Calculations on ordered Cd0.2Hg0.8S in I-4m2, tetragonal with MACE-MPA-0 (machine-learned potential) yield a volume of 27.0 Å³/atom.